First-principles data

According to BEEF-vdW on rev-vdW-DF2 geometries, an ordered monolayer of the sulfonic acid C12H26O3S (R-SO3H → RSO3* + ½ H2, R = dodecyl) on bare Al(111) (4.15 molecules per nm², 2 per cell) (remark: not checked against measurements) has a bare-surface work function Φ_0 of 4.27 eV.
According to transition-state theory on r²SCAN+rVV10, the reaction Si-H* + P(NMe2)3 → Si-P(NMe2)2* + HNMe2 (ligand exchange on a hydrogen-ended surface) on (2×1) dimer reconstruction of silicon (100) bearing one chemisorbed hydrogen atom on each dimer atom (1.18 nm² cell) (remark: not checked against measurements) has a log10 surface reaction rate constant (s⁻¹, from the adsorbed state, 100 °C) of -3.5, a log10 surface reaction rate constant (s⁻¹, from the adsorbed state, 200 °C) of 0.0, a log10 surface reaction rate constant (s⁻¹, from the adsorbed state, 300 °C) of 2.3 and a log10 surface reaction rate constant (s⁻¹, from the adsorbed state, 400 °C) of 3.9.
According to DD-r²SCAN, the Al-Mg pair (AlSi–MgSi) in α-quartz O2Si (in its lowest form at each charge) (remark: the pair may not be bound; depends on the cell's size; its two charges lie on unlike sites or axes; not checked against measurements) has a dε(-1/-2)/dP, referenced to the VBM of -30 meV/GPa and a pressure derivative of the (-1/-2) level depth below the conduction-band minimum of 159 meV/GPa.
According to r²SCAN+rVV10//rev-vdW-DF2, the surface reaction SiH2I2* → SiH2I* + I* on the silicon-terminated (111) face of C54-phase TiSi2 at an initial N(CH3)2 coverage of 3.7 per nm² (1.36 nm² cell) (remark: the same calculation in rev-vdW-DF2 missed its lab check on clean surfaces' barriers; the layer rearranges into a higher form than its reference, and a lower one may exist; the clean surface was searched harder than the layer; it binds differently on the clean surface) has a change in apparent activation energy relative to the clean surface, both measured from the gas phase of 0.34 eV.
According to r²SCAN, a Zn atom (bonded to 4 O; 2.26 Å from the defect) at interstitial H (charge -1; as a hydroxyl; nearest metals Ga at 2.2 Å, Zn at 2.3 Å, In at 2.4 Å, In at 3.0 Å and In at 3.0 Å) in amorphous In-Ga-Zn-O (In:Ga:Zn = 2:1:1) (remark: not checked against measurements; a learned potential made the glass; it may ionize in a larger cell; metals trap two of the electrons, and in HSE06 such forms are almost never as stable as charge +1; without the cell's charged background, about 0.2 eV higher per unit of positive charge; with the core hole its sign may differ) has an initial-state zinc 1s core-electron binding energy minus its mean value in the film without defects of 0.04 eV and an initial-state Zn 1s core-level shift (CLS) from the same atom's binding energy in the pristine structure of 0.33 eV.
According to LDA, polar o-Hf0.5Zr0.5O2 co-doped on the cation sublattice with Sc (12.5%) and Mo (6.25%) (stress-free, one quasi-random Hf13Zr13Sc4Mo2O64 cell, uniform polarization reversal with the polar and spacer layers swapping roles) (remark: not checked against measurements) has a reaction energy of polarization switching, E_final − E_initial, without dopant rearrangement of 0.7 meV per formula unit and a c-axis spontaneous polarization, half the polarization change on switching of 54.3 μC/cm².
According to transition-state theory on r²SCAN+rVV10, one N2 molecule in a-SiO_x with x = 1.75 (simulation cell: Si40O70) (at one cell's bottleneck, in a ring of 7 Si and 7 O atoms, centred 1.96 Å from the nearest atom of the undisturbed glass, closest contact N to O 2.54 Å) (remark: not checked against measurements; the glass is a bond-switching model; uncertain by an order of magnitude or more; a real film may be far more permeable) has a log10 P at 25 °C for that cell (dilute-gas permeability P in mol/(m·s·Pa)) of -32.7, a log10 P at 200 °C for that cell (dilute-gas permeability P in mol/(m·s·Pa)) of -26.2, a log10 P at 400 °C for that cell (dilute-gas permeability P in mol/(m·s·Pa)) of -22.9 and a log10 P at 900 °C for that cell (dilute-gas permeability P in mol/(m·s·Pa)) of -19.4.
At the r²SCAN level, an In atom (bonded to 5 O; 3.39 Å from the defect) at an O vacancy with one H 3.6 Å away (charge -1; as H on metal; the missing O was bonded to 1 In and 3 Zn; the metals nearest to the vacant site are In at 2.0 Å, Zn at 2.1 Å, In at 2.4 Å, In at 2.6 Å and Zn at 3.1 Å) in a-In-Zn-O (cation ratio In:Zn = 1:1) (remark: such values missed their lab check, which had only other elements; a learned potential made the glass; it may ionize in a larger cell; metals trap two of the electrons, and in HSE06 such forms are almost never as stable as charge +1) shows a ¹¹⁵In C_Q of 245 MHz and a quadrupolar asymmetry of 0.45.
At the harmonic transition-state theory on optB88-vdW//rev-vdW-DF2 level, the reaction Ru(cymene)(chd)* → Ru(chd)* + cymene* on Ru(0001) precovered with 3.8 NH per nm² (1.59 nm² cell, chd: 1,3-cyclohexadiene, cymene: p-cymene) (remark: the same calculation in rev-vdW-DF2 missed its lab check on clean surfaces' barriers; any barrier to entering the layer is left out; DFT didn't follow the whole path; the saddle is mainly another motion than the bond's breaking; may be too fast, as any rise to the separated fragments isn't counted) shows a base-10 logarithm of the reaction probability per incident gas molecule at 300 °C, if not blocked by the layer of -4.4.
According to r²SCAN, the B-vacancy pair (BAl–VN) in wurtzite AlN (charge +1, Cs symmetry, local vibrational mode: the 2nd highest of 2) (remark: may lie within the host's longitudinal optical band) has a KE(defect B)/KE(mode) of 0.58, a mode kinetic energy fraction on N at 1.54 Å from the defect's B of 0.11, a kinetic energy distribution (KED) fraction for the more strongly contributing of 2 N atoms located 1.53 Å from the defect B of 0.11, a proportion of the vibrational mode's kinetic energy carried by an N neighbour 1.53 Å away from the B of the defect (lesser share of 2 such neighbours) of 0.03 and an angle of the mode eigenvector to the crystallographic c axis at the defect's boron atom of 36 degrees.
According to rev-vdW-DF2, NiCl adsorbed at 5.7 I nm⁻² precoverage on the Ni-terminated δ-Ni2Si(100) surface (axes b<a<c) (1.05 nm² cell) has a net charge of the adsorbed species by Bader analysis of -0.36 e, a work function shift upon adsorption of -0.02 eV and a largest harmonic frequency of the adsorbed species of 248 cm^-1.
At the r²SCAN+rVV10//rev-vdW-DF2 level, the reaction Al(EtCp)(CH3)2* → Al(CH3)2* + (EtCp)* on Al/Ru-terminated RuAl(110) (remark: this method puts whole depositions too far uphill; an adsorbate's ring lies on the surface, and has nearly left its metal; the slab's lower magnetic state isn't used) shows a ΔE_rxn (species adsorbed separately) of -0.41 eV.
According to PBEsol on HSE06 geometries, the N-F pair (N_O–F_i) in monoclinic O2Zr (charge -1, spin 1/2, on the O site with 3 Zr at a mean 2.09 Å, about C1 symmetry, nucleus: Zr with 7 O at 2.05 to 2.29 Å, 4.4 Å from the atom with the most spin) (remark: this charge is never the stable one; the isotropic part lacks core polarization) has an axial hyperfine parameter b of ⁹¹Zr (defined by A∥ = a + 2b) of -1.69 MHz.
According to PBEsol on HSE06 geometries, Zn substituting for Sn (ZnSn) in tetragonal rutile O2Sn (charge -1, spin 1/2, about Cs symmetry, nucleus: Sn with 6 O at 2.01 to 2.08 Å, 4.69 Å from the atom with the most spin) (remark: the isotropic part lacks core polarization) has a Fermi contact term of the ¹¹⁹Sn hyperfine interaction of 35.4 MHz and an axial component b of the tin-119 hyperfine tensor (A∥ = A_iso + 2b) of 0.44 MHz.
According to PBEsol, a 5-atom Mn cluster on β-Si3N4(10-10) with 4.5 NH2 and 4.5 NH per nm² (lowest form found, unreacted with the surface) (remark: the same calculation in r2SCAN+rVV10 missed its lab check; may include a change of the surface itself) has an adatom detachment energy (one atom, final state an isolated adatom) of 2.08 eV.
At the PBE0-D3(BJ)/SMD//B3LYP-D4 level, the aqueous-phase hydrolysis of the Si-O linkage by H3O⁺ in the Si(CH3)3-OH cluster representing a low-κ organosilicate dielectric (3 further explicit waters, etchant at 1 mol/L, direct path with no adduct) (remark: this method missed its lab check; the change with temperature is unreliable; a lower path may exist; probably too high, as the hydronium must stay beside the bond) shows a log10 of the Eyring rate constant per bond (s⁻¹) at 80 °C and 1 M etchant of 0.9 and a log10 of the Eyring rate constant per bond (s⁻¹) at 160 °C and 1 M etchant of 1.8.